Calculations on Zr4CuPdAs6 (I-42m) with r²SCAN (remark: doubtful) yield an energy of mixing from Zr2PdAs3 and Zr2CuAs3 in the P-4m2 structure of -5.955 meV/atom.
Calculations on K2Li4BiSb (Pmm2) (-0.75% uniaxial strain along [001]) with HSE yield a calculated smallest direct gap of 1.101 eV, an energy relative to the unstrained cell of 0.060 meV/atom and a uniaxial stress, positive in tension of -0.092 GPa.
With optB88-vdW, we obtain for Tl2In3Cl2Br3 (Cm) a formation energy of -1.09 eV per atom.
As measured, NbZn3 (Pm-3m) has a = 3.932 Å (Cu3Au type). Calculations on L12 NbZn3 (Pm-3m) with r²SCAN yield a density of 8.085 g/cm³, a mean distance to the nearest neighbour of 2.758 Å, a lattice constant a of 3.901 Å and a mean distance from the Zn site to its 12 nearest neighbours of 2.758 Å.
With optB86b-vdW, we obtain for ScIr2CuB2 (Cmmm) a calculated band gap of 0.00 eV.
Calculations on Hf2TiGeC4 (P3m1) with SCAN+rVV10 yield a hole mass (harmonic mean over directions) of 1.272 m_e.
With LDA, we obtain for K3Na3O2S (Cm) (remark: doubtful) a hole mass (harmonic mean over directions) of 6.548 m_e.
With SCAN+rVV10, we obtain for Al3InSb4 (P-43m) a formation energy of -0.17 eV per atom.
Calculations on MgCdPt2In2 (P-4m2) with HSEsol yield a bulk modulus of 101 GPa.
With HSE, we obtain for Cu4Zn2Si2Se5S3 (P1) a calculated band gap of 2.10 eV.
With GGA-PBEsol, we obtain for Cr2Pt (Fd-3m) a calculated band gap of 0.00 eV.
Calculations on Mg3GeO (Pm-3m) with r²SCAN yield a lowest optical phonon at the zone centre (negative if imaginary) of 158.8 cm⁻¹.